HfZrNi2Au [Cmmm] / SCAN+rVV10 (remark: doubtful: it includes the strain energy of another functional's geometry) / ΔE_mix vs. P4/mbm Hf2Ni2Au and P4/mbm Zr2Ni2Au: 2.646 meV atom⁻¹